We ran DFT-PBEsol on the lithium boride Li7B2 [P-3m1] and found that its ω_log is 26.9 meV, its clean-limit London penetration depth is 44 nm, its clean-limit coherence length is 1520 nm, its Fermi-surface variation of the superconducting energy gap Δ is 590 % and its λep⟨(ħω)²⟩ is 749 meV².